DFT results

CdMgTe₂ in #156, uniaxial [112̄0] strain of -1.5% by PBE0@PBE → calculated energy band gap 2.89 eV
Sn₆Mn₆Sc in #191 by DFT (LDA) → calculated energy band gap 0.00 eV
wurtzite MgTe, -2% equibiaxial strain in (112̄0) by HSE03 → calculated energy band gap 3.06 eV [experiment: unstrained MgTe (β, wurtzite, P63mc): band gap 3.49 eV (direct)]
WNbS₄ in #187, +3% (0001) biaxial strain, out-of-plane dimension fixed by PBE+D3(BJ) → calculated energy band gap 0.00 eV